First-principles data

| Crystal | Space group | System | Theory | Single-axis r.m.s. vibration amplitude of tellurium at 298 K calculated with the PBEsol functional [Å] |
|---|---|---|---|---|
| NiAs-type ScTe | - | element: Te | PBEsol, harmonic | 0.0904 |
| PbPtTe | P2<sub>1</sub>3 | element: Te | PBEsol, harmonic | 0.0804 |